Simulation summary

r²SCAN+U predicts that monoclinic Ba4CaCu2Cr4F28 in C2, No. 5 has a me* (DOS) of 14 mₑ, an effective DOS Nc (T = 300 K) of 1.3e+21 cm^-3, an energy separation to the next conduction band of the same spin of 0.02 eV, an energy of the opposite-spin conduction band minimum above the CBM of 2.44 eV, a density of states effective mass of holes of 13 mₑ and an effective valence band density of states (300 K) of 1.1e+21 cm^-3.

r²SCAN+rVV10 gives triclinic MgB4O5(OH)4·7H2O in P-1, No. 2 a me* (DOS) of 0.58 mₑ, an effective DOS Nc (T = 300 K) of 1.1e+19 cm^-3, an energy separation between the two lowest conduction bands of 1.39 eV, a hole mass of 16 mₑ, a density of states effective mass of holes of 14 mₑ and an effective valence band density of states (300 K) of 1.3e+21 cm^-3.

r²SCAN+rVV10 predicts that cubic Cs2LiBiBr6 in Fm-3m, No. 225 has a me* (DOS) of 1.5 mₑ, an effective DOS Nc (T = 300 K) of 4.8e+19 cm^-3, an energy separation between the two lowest conduction bands of 0.78 eV, a hole mass of 1.5 mₑ, a density of states effective mass of holes of 5.9 mₑ and an effective valence band density of states (300 K) of 3.6e+20 cm^-3.

r²SCAN+rVV10 predicts that orthorhombic C17H14O3 in Cmc21, No. 36 has a me* (DOS) of 4.1 mₑ, an effective DOS Nc (T = 300 K) of 2.1e+20 cm^-3, an energy separation between the two lowest conduction bands of 0.11 eV, a hole mass of 19 mₑ, a density of states effective mass of holes of 12 mₑ and an effective valence band density of states (300 K) of 1e+21 cm^-3.

r²SCAN+rVV10 predicts that tetragonal RbSb4F13 in I4/m, No. 87 has a me* (DOS) of 2.7 mₑ, an effective DOS Nc (T = 300 K) of 1.1e+20 cm^-3, an energy separation between the two lowest conduction bands of 0.29 eV, a hole mass of 9.0 mₑ, a density of states effective mass of holes of 9.8 mₑ and an effective valence band density of states (300 K) of 7.7e+20 cm^-3.

r²SCAN+rVV10 gives monoclinic C8H5NiS5 in P21, No. 4 a me* (DOS) of 9.3 mₑ, an effective DOS Nc (T = 300 K) of 7.1e+20 cm^-3, an energy separation to the next conduction band of the same spin of 0.00 eV, a hole mass of 7.4 mₑ, a density of states effective mass of holes of 7.8 mₑ and an effective valence band density of states (300 K) of 5.5e+20 cm^-3.

r²SCAN+rVV10 predicts that triclinic C15H14O2 in P-1, No. 2 has a me* (DOS) of 9.6 mₑ, an effective DOS Nc (T = 300 K) of 7.5e+20 cm^-3, an energy separation between the two lowest conduction bands of 0.08 eV, a hole mass of 15 mₑ, a density of states effective mass of holes of 11 mₑ and an effective valence band density of states (300 K) of 9.5e+20 cm^-3.

r²SCAN+U predicts that monoclinic BaMgMoF7 in P21/c, No. 14 has a me* (DOS) of 27 mₑ, an effective DOS Nc (T = 300 K) of 3.6e+21 cm^-3, an energy separation to the next conduction band of the same spin of 0.00 eV, a density of states effective mass of holes of 35 mₑ, an effective valence band density of states (300 K) of 5.2e+21 cm^-3 and an energy separation to the next valence band of the same spin of 0.00 eV.

r2SCAN meta-GGA gives NaAuP2 in C2/c a me* (DOS) of 0.63 mₑ, an effective DOS Nc (T = 300 K) of 1.3e+19 cm^-3, an energy separation between the two lowest conduction bands of 0.78 eV, a hole mass of 0.33 mₑ, a density of states effective mass of holes of 1.5 mₑ and an effective valence band density of states (300 K) of 4.4e+19 cm^-3.

r2SCAN meta-GGA predicts that triclinic Zr2ON2 in P1, No. 1 has a me* (DOS) of 0.73 mₑ, an effective DOS Nc (T = 300 K) of 1.6e+19 cm^-3, an energy separation between the two lowest conduction bands of 0.65 eV, a hole mass of 1.6 mₑ, a density of states effective mass of holes of 1.9 mₑ and an effective valence band density of states (300 K) of 6.7e+19 cm^-3.

r2SCAN meta-GGA predicts that CsKSeO3 in P-3m1 has a me* (DOS) of 2.7 mₑ, an effective DOS Nc (T = 300 K) of 1.1e+20 cm^-3, an energy separation between the two lowest conduction bands of 0.53 eV, a hole mass of 4.1 mₑ, a density of states effective mass of holes of 11 mₑ and an effective valence band density of states (300 K) of 9.1e+20 cm^-3.

r²SCAN+rVV10 gives rhombohedral Rb3Ho3US8 in R-3m, No. 166 a me* (DOS) of 6.7 mₑ, an effective DOS Nc (T = 300 K) of 4.4e+20 cm^-3, an energy separation to the next conduction band of the same spin of 0.03 eV, a hole mass of 15 mₑ, a density of states effective mass of holes of 7.7 mₑ and an effective valence band density of states (300 K) of 5.4e+20 cm^-3.

r²SCAN+rVV10 predicts that orthorhombic C3H9NO3S in P212121, No. 19 has a me* (DOS) of 3.3 mₑ, an effective DOS Nc (T = 300 K) of 1.5e+20 cm^-3, an energy separation between the two lowest conduction bands of 0.00 eV, a hole mass of 7.7 mₑ, a density of states effective mass of holes of 14 mₑ and an effective valence band density of states (300 K) of 1.4e+21 cm^-3.

r²SCAN+rVV10 gives orthorhombic CdSe in Pmmn, No. 59 a me* (DOS) of 0.14 mₑ, an effective DOS Nc (T = 300 K) of 1.3e+18 cm^-3, an energy separation between the two lowest conduction bands of 1.64 eV, a hole mass of 0.59 mₑ, a density of states effective mass of holes of 0.90 mₑ and an effective valence band density of states (300 K) of 2.1e+19 cm^-3. Measurements on CdSe (P63mc) find a hole mass of 0.6 m_e (density-of-states).

r²SCAN+rVV10 gives rhombohedral Y2SnI2 in R-3m, No. 166 a me* (DOS) of 2.4 mₑ, an effective DOS Nc (T = 300 K) of 9.5e+19 cm^-3, an energy separation between the two lowest conduction bands of 1.78 eV, a hole mass of 0.75 mₑ, a density of states effective mass of holes of 1.7 mₑ and an effective valence band density of states (300 K) of 5.4e+19 cm^-3.

r²SCAN+U gives orthorhombic BiFeO4 in Cmmm, No. 65 a me* (DOS) of 0.31 mₑ, an effective DOS Nc (T = 300 K) of 4.4e+18 cm^-3, an energy separation to the next conduction band of the same spin of 1.99 eV, a hole mass of 1.6 mₑ, a density of states effective mass of holes of 2.6 mₑ and an effective valence band density of states (300 K) of 1e+20 cm^-3.